First-principles data

delafossite ScCuO2 (R-3m), +3% biaxial strain in the (11-20) plane | rigid-ion Morse (force field) | energy relative to the unstrained cell 26.03 meV/atom | mean in-plane stress, positive in tension 10.19 GPa
MoPt<sub>4</sub> (I4/m), under biaxial strain of +1.2% in the (001) plane | PET-MAD-S 1.6 (machine-learned potential) | energy relative to the unstrained cell 4.078 meV/atom | mean in-plane stress, positive in tension 3.552 GPa
Al<sub>2</sub>CuTi<sub>2</sub> (R3m), -1% [0001] uniaxial strain | PET-OMAD-S (machine-learned potential) | energy relative to the unstrained cell 0.866 meV/atom | uniaxial stress, positive in tension -1.805 GPa
GeSe<sub>2</sub> (Fdd2), applied [100]–[010] shear of +5.4% | r2SCAN meta-GGA | energy relative to the unstrained cell 3.716 meV/atom | shear stress 0.721 GPa
AsIn<sub>6</sub>N<sub>4</sub>P (P3m1), under biaxial strain of +1% in the (0001) plane | PET-OMAD-S (machine-learned potential) | energy relative to the unstrained cell 1.810 meV/atom | mean in-plane stress, positive in tension 1.503 GPa
CoNiSi<sub>2</sub>Zr<sub>2</sub> (C2/m), -1.5% [100] uniaxial strain | PET-OMat-S (machine-learned potential) | energy relative to the unstrained cell 2.675 meV/atom | uniaxial stress, positive in tension -3.769 GPa
Cs2InSb (P21/m), +1% uniaxial strain along [010], other dimensions held | DFT (PBEsol) | energy relative to the unstrained cell 0.440 meV/atom | uniaxial stress, positive in tension 0.295 GPa
AlO<sub>4</sub>W (C2/m), under biaxial strain of +2% in the (100) plane | PET-MAD-S 1.6+D3(BJ) (machine-learned potential) | energy relative to the unstrained cell 10.47 meV/atom | mean in-plane stress, positive in tension 8.260 GPa
ordered Co<sub>3</sub>Al<sub>0.5</sub>Ga<sub>0.5</sub> (P4/mmm), under biaxial strain of -0.75% in the (110) plane | CHGNet 0.3.0 (machine-learned potential) (remark: doubtful: it relaxed to a cell whose proportions differ from the given one's by over 8%) | energy relative to the unstrained cell 1.148 meV/atom | mean in-plane stress, positive in tension -2.177 GPa
Hf<sub>2</sub>PtS<sub>2</sub>Se<sub>4</sub> (Cm), -2% [001] uniaxial strain | rev-vdW-DF2 | energy relative to the unstrained cell 0.659 meV/atom | uniaxial stress, positive in tension -0.416 GPa
Sn2Ge5Te7 (R-3m), -1% uniaxial strain along [0001] | DFT (PBEsol) | energy relative to the unstrained cell 0.583 meV/atom | uniaxial stress, positive in tension -0.648 GPa
ordered Ta<sub>0.5</sub>Nb<sub>0.5</sub>Ir<sub>3</sub> (P-6m2), under biaxial strain of +1.5% in the (0001) plane | SevenNet-0 (machine-learned potential) | energy relative to the unstrained cell 4.982 meV/atom | mean in-plane stress, positive in tension 3.304 GPa
Al<sub>2</sub>F<sub>8</sub>Hf (C2/m), under biaxial strain of +1% in the (010) plane | SevenNet-0 (machine-learned potential) | energy relative to the unstrained cell 1.135 meV/atom | mean in-plane stress, positive in tension 1.298 GPa
In<sub>2</sub>Pt<sub>5</sub>Sc (I4/mmm), under biaxial strain of +0.75% in the (001) plane | PET-OMAD-S (machine-learned potential) | energy relative to the unstrained cell 1.160 meV/atom | mean in-plane stress, positive in tension 1.374 GPa
Cd<sub>2</sub>Pb<sub>3</sub>S<sub>3</sub>Te<sub>2</sub> (R3m), +1.5% [1-100] uniaxial strain | PET-MAD-S 1.6 (machine-learned potential) | energy relative to the unstrained cell 0.634 meV/atom | uniaxial stress, positive in tension 0.487 GPa
ordered K<sub>0.5</sub>Na<sub>0.5</sub>Sr<sub>0.5</sub>Ca<sub>0.5</sub>I<sub>3</sub> (R3), -1% [11-20] uniaxial strain | SevenNet-l3i5 (machine-learned potential) | energy relative to the unstrained cell 0.144 meV/atom | uniaxial stress, positive in tension -0.103 GPa
Pt<sub>3</sub>Ti<sub>2</sub> (Cmcm), +2.4% [001] uniaxial strain, lateral dimensions fixed | PET-MAD-S 1.6 (machine-learned potential) | energy relative to the unstrained cell 7.633 meV/atom | uniaxial stress, positive in tension 6.379 GPa
BaCa<sub>2</sub>FGaO<sub>4</sub> (I4/mcm), under biaxial strain of -1% in the (001) plane | PET-OMat-S (machine-learned potential) | energy relative to the unstrained cell 1.743 meV/atom | mean in-plane stress, positive in tension -2.011 GPa
Bi2Sb2STe5 (P2/m), +1% biaxial strain in the (001) plane | rev-vdW-DF2 | energy relative to the unstrained cell 1.295 meV/atom | mean in-plane stress, positive in tension 0.609 GPa
CoCu<sub>2</sub> (P-3m1), +3% biaxial (0001) strain at constant perpendicular cell length | MEAM (force field) | energy relative to the unstrained cell 23.51 meV/atom | mean in-plane stress, positive in tension 9.868 GPa
Bi<sub>2</sub>O<sub>6</sub>Te (Cmce), +2% [010] uniaxial strain | DFT (PBEsol) | energy relative to the unstrained cell 1.574 meV/atom | uniaxial stress, positive in tension 2.189 GPa
NbS<sub>2</sub>, atomically thin sheet, uniaxially strained in-plane by -1%, normal to a shortest lattice vector | PET-OMat-S (machine-learned potential) | energy relative to the unstrained cell 0.649 meV/atom | uniaxial stress, positive in tension -0.693 N/m
ordered CdS<sub>0.6</sub>Te<sub>0.4</sub> (Imm2), under biaxial strain of +0.75% in the (010) plane | DFT (PBEsol) | energy relative to the unstrained cell 0.601 meV/atom | mean in-plane stress, positive in tension 0.590 GPa
graphite (C) (P63/mmc), +1.5% shear strain between [11-20] and [0001] | vdW-DF3-opt2 | energy relative to the unstrained cell 0.035 meV/atom | shear stress 0.087 GPa
Br<sub>5</sub>Li<sub>2</sub>Ni (Cm), under biaxial strain of +1.6% in the (010) plane | PET-OMat-S (machine-learned potential) | energy relative to the unstrained cell 0.704 meV/atom | mean in-plane stress, positive in tension 0.249 GPa
Cs2UO2Cl4 (C2/m), +2.25% biaxial strain in the (001) plane | SevenNet-0+D3(BJ) (machine-learned potential) | energy relative to the unstrained cell 1.915 meV/atom | mean in-plane stress, positive in tension 0.443 GPa
Ni7Si (Fm-3m), -1.2% uniaxial strain along [111] | SevenNet-l3i5 (machine-learned potential) | energy relative to the unstrained cell 1.335 meV/atom | uniaxial stress, positive in tension -3.325 GPa
BaCuScSe<sub>3</sub> (Cmcm), -3% [100] uniaxial strain | SevenNet-l3i5 (machine-learned potential) | energy relative to the unstrained cell 5.282 meV/atom | uniaxial stress, positive in tension -2.295 GPa
Cs3Na6SbAs2O12 (I222), +1.5% shear strain between [010] and [001] | PET-OMAD-S (machine-learned potential) | energy relative to the unstrained cell 0.176 meV/atom | shear stress 0.227 GPa
GaHf<sub>2</sub>O<sub>6</sub>Rb (P4/mmm), +4.5% biaxial (110) strain at constant perpendicular cell length | r2SCAN meta-GGA (remark: doubtful: two programs disagree under PBEsol) | energy relative to the unstrained cell 60.40 meV/atom
Rh3Zn2Sb (P-3m1), -2.4% uniaxial strain along [11-20], other dimensions held | DFT (PBEsol) (remark: doubtful: a reported test of magnetic order or of stability may not show what is said of it) | energy relative to the unstrained cell 8.015 meV/atom
NNbTa (Cm), under biaxial strain of -0.75% in the (001) plane | DFT (PBEsol) (remark: doubtful) | energy relative to the unstrained cell 2.102 meV/atom